compound & symmetry & case & functional & remark & equilibrium activation energy of diffusion by W vacancies, from its most stable site (W-rich) [eV] & equilibrium activation energy of diffusion by W vacancies, from its most stable site (C-rich) [eV] \\
\hline
tungsten carbide & P-6m2, No. 187 & Hf in solid solution, Δμi ≤ 0 and vacancy E_f ≥ 0 as the only bounds on the rich limits, no limits from other compounds & r2SCAN meta-GGA & this method missed its lab check; may not be converged with the cell's size; this route is in doubt & 9.78 & 9.32 \\